With r2SCAN+rVV10, we obtain for Sr2Ni2InSn5 in No. 38 (remark: doubtful) a ΔE_mix vs. I4mm SrNiSn3 and I4mm SrNiIn3 of -11.17 meV atom⁻¹. With r2SCAN meta-GGA, we obtain for Sr2Ni2In5Sn in No. 5 (remark: doubtful) a ΔE_mix vs. I4mm SrNiSn3 and I4mm SrNiIn3 of -12.12 meV atom⁻¹.